negatively charged NV center in cubic SiC strained by (+2%, +2%, +2%) with ¹³C and ²⁹Si abundances of 0.53% and 2.68% by r²SCAN hyperfine tensors in a cluster-correlation expansion (single nuclei) → Ramsey time T2* 1.13 µs